First-principles data

Formula, Case, Method, Remark, Activation energy of non-dissociative desorption at 400 °C (Arrhenius) [eV], log10 of the rate coefficient for molecular desorption in s⁻¹ at 250 °C, log10 of the rate coefficient for molecular desorption in s⁻¹ at 400 °C, log10 of the rate coefficient for molecular desorption in s⁻¹ at 550 °C
OH-terminated amorphous HfO2 (6.7 OH nm⁻²), "MoO2Cl2 adsorbed on a full inhibitor layer of bis(dimethylamino)dimethylsilane (bound by SiMe2(NMe2)2 + H* → SiC4H12N* + C2H7N; 1.7 per nm²), less one molecule per cell,, simulation cell cross-section 1.19 nm²", transition-state theory on HSE06-D3(BJ)//r2SCAN+rVV10, not checked against measurements; one patch of a glass that a learned potential made; with estimated vibrations, 1.52, 3.2, 6.5, 8.6